Calculated properties

Q: What does rev-vdW-DF2 give for BHF* → BH* + F* on Mo(110) (remark: not checked against measurements)?
A: The reaction energy relative to isolated adsorbed species, without coadsorbate interactions is 0.13 eV.

Task: estimate the r2SCAN+rVV10//rev-vdW-DF2 result for the surface reaction CCCCC_ads → CCCC_ads + C_ads over Ru(0001) (remark: not checked against measurements).
Answer: reaction energy relative to isolated adsorbed species, without coadsorbate interactions -0.32 eV